DFT results

Calculations on MgC (magnesium carbide) in P2_1/m with r2SCAN+rVV10 yield a volume of 15.2 Å³/atom.

Calculations on Ta2ON2 in Cmc21 with r2SCAN+rVV10 yield a volume of 11.3 Å³/atom.

With r2SCAN+U+rVV10, we obtain for MgGeTeO6 in P321 a volume of 10.4 Å³/atom.

With HSE06+D3, we obtain for CoTa2O7 (cobalt tantalum oxide) in P-1 a volume of 10.9 Å³/atom.

Calculations on tetragonal CsAuBr3 perovskite in I4/mmm with r2SCAN+rVV10 yield a volume of 33.2 Å³/atom.

With r²SCAN, we obtain for Mn2Ir3B2 (manganese iridium boride) in Cmmm a volume of 12.1 Å³/atom.

With r2SCAN+rVV10, we obtain for Tm2GeTe4 in P2/c a volume of 31.4 Å³/atom.

With r²SCAN, we obtain for Fe2(P2O7)Cl2 in C2 a volume of 17.7 Å³/atom.

Calculations on KAl2SbO6 in P2/m with r²SCAN yield a volume of 13.4 Å³/atom.

Calculations on Co3Fe8O14(OH)2 in Cm with r2SCAN+U yield a volume of 10.5 Å³/atom.

With r2SCAN+rVV10, we obtain for Ge3MoSe6 in P-1 a volume of 25.6 Å³/atom.

Calculations on SrCoN in Pbcm with GGA-PBEsol yield a volume of 17.0 Å³/atom.

With r²SCAN, we obtain for Cu2PdGeO5 in Cmc2_1 a volume of 10.6 Å³/atom.

Calculations on Te2Se2O3 in P2_12_12_1 with r2SCAN+rVV10 yield a volume of 20.6 Å³/atom.

Calculations on TaAu2 intermetallic in I4/mmm with r²SCAN yield a volume of 17.6 Å³/atom.

Calculations on ScCr2Nb3N6 (scandium chromium niobium nitride) in P6_3/mcm with r²SCAN yield a volume of 10.2 Å³/atom.

Calculations on Cs2MgGe4 (cesium magnesium germanide) in F-43m with r²SCAN yield a volume of 32.2 Å³/atom.

With r2SCAN+rVV10, we obtain for Cu2Hg2SiSe5 in P21212 (no spin) a volume of 23.3 Å³/atom.

With r²SCAN, we obtain for Ga3AlO6 (gallium aluminum oxide) in R3 a volume of 9.3 Å³/atom.

With r2SCAN+U+rVV10, we obtain for Sn2VO6 in Amm2 a volume of 11.4 Å³/atom.

Calculations on Mo5O12 in Ia-3d with r2SCAN+U yield a volume of 16.8 Å³/atom.

With r²SCAN, we obtain for MgNi2Pd9Te2 (magnesium nickel palladium telluride) in P4/mmm a volume of 16.5 Å³/atom.

Calculations on NbSe3 (niobium selenide) in P2_1/m (without spin polarization) with r2SCAN+rVV10 yield a volume of 21.9 Å³/atom.

With r²SCAN, we obtain for InMo3F12 (indium molybdenum fluoride) in R-3m a volume of 21.0 Å³/atom.